Calculated properties

Formula  Space group  Functional  Minimum direct CB1–CB2 splitting near the CBM (HSE06, up to 5 eV) [eV]
RaSrTi2O6  P4/mmm  DFT-HSE06  0.00